{"formula": "HfTiSn", "sg": "P63/mmc", "xc": "PET-OMAD-S (machine-learned potential)", "excess enthalpy over a mechanical mixture of P63/mmc Ti2Sn and P63/mmc Hf2Sn [meV per atom]": 72.85}